Computed values

| Compound | System | Functional | Remark | E<sub>seg</sub>^FS, interstitial solute from bulk CuAl<sub>2</sub> to the CuAl<sub>2</sub> fracture surface (negative = bound) [eV] |
|---|---|---|---|---|
| interstitial N at the metastable form of the coincidence interface of Al-terminated θ-CuAl2(001) with Ta-terminated WC-type TaN(0001) | solute coverage 1 atom per 1.08 nm², 3:15 coincidence cell, 15° rotation, TaN strained 0.1% and -3.7% | r2SCAN | not checked against measurements; an idealized interface, with no sites tried inside the TaN; the clean interface may be only metastable; the host has moments that may be an artifact; the conductor would break within itself first; the fracture surfaces are metastable | -0.14 |